DFT results

Ta2NbW2C5 (C2/m), uniaxial [001] strain of -1.5% / DFT-r2SCAN / longest W bond length in the first coordination shell 2.321 Å / average transverse strain 0.450 %
ordered SnSe0.5Te0.5 (R-3m) / DFT-PBEsol / E_f -0.36 eV/atom
Li3AlAs2Mo2O14 (P-1) / DFT-PBE / longest Li bond length in the first coordination shell 2.339 Å
ordered ZnSe0.2Te0.8 (R3m) / MACE-MPA-0 (machine-learned potential) / bulk modulus 47 GPa
Te (C2/m) / LAK (remark: doubtful: the k-mesh, or the interpolation on it, may be too coarse) / D(E) averaged from about 0.2 eV below to about 0.2 eV above E_F 0.171 states/eV per atom
Sr2HfSnO6 (P4/m) / PBE+U / m_h* (harmonic average over directions) 1.134 mₑ
SnGe7 (Pmm2) / MACE-MPA-0 (machine-learned potential) / E_f 0.03 eV/atom
MnFe2Pd3Ni6 (Pmm2) / DFT-r2SCAN / net magnetization 1.29 Bohr magnetons per atom